Nb3MoS5Se3 (Pm, #6) was studied in LDA (remark: doubtful: it includes the strain energy of another functional's geometry), where its formation energy from the elements equals -1.1 eV atom⁻¹.
Experiment gives SiO2 (phase not stated) a formation enthalpy of -910.9 kJ/mol (298 K). silica (SiO2) (P6522, #179) was studied in PBEsol, where its formation energy from the elements equals -2.9 eV atom⁻¹.
Within PET-OMAD-S+D3(BJ) (machine-learned potential), In3P2As (Imm2) is found to have a formation energy from the elements of -0.1 eV atom⁻¹.
WVO4 (tungsten vanadium oxide) (Pmn21, #31) was studied in BLYP (remark: doubtful: it includes the strain energy of another functional's geometry), where its formation energy from the elements equals -2.3 eV atom⁻¹.
Experimentally, MgO (Fm-3m) has a formation enthalpy of -601.7 kJ/mol (NaCl type, 298 K). magnesium oxide (MgO) was studied in optB88-vdW, where its formation energy from the elements equals -3.1 eV atom⁻¹.
Within SevenNet-0 (machine-learned potential), Mg2TiSiO6 (R-3) (R-3 order with 100% unlike pairs) is found to have a formation energy from the elements of -2.8 eV atom⁻¹.
HfRuN2 (hafnium ruthenium nitride) (P4/mmm, #123) was studied in rSCAN (remark: doubtful: it includes the strain energy of another functional's geometry), where its formation energy from the elements equals -0.8 eV atom⁻¹.
Within r2SCAN+rVV10, Pt2SSe3 (P21/m) (remark: doubtful: it includes the strain energy of another functional's geometry) is found to have a formation energy from the elements of -0.4 eV atom⁻¹.
Rb4CaNi3F12 (R-3m) was studied in PBE+U, where its formation energy from the elements equals -2.9 eV atom⁻¹.
An atomically thin sheet of Sn2PNCl2 was studied in PBEsol+D3(BJ) (remark: doubtful: it includes the strain energy of another functional's geometry), where its formation energy from the elements equals -0.2 eV atom⁻¹.
CdPbTe2 (cadmium lead telluride) (P3m1, #156) was studied in LDA, where its formation energy from the elements equals -0.2 eV atom⁻¹.
Pb2SnNbO6 (lead tin niobium oxide) (P4/mmm, #123) was studied in PBE, where its formation energy from the elements equals -1.7 eV atom⁻¹.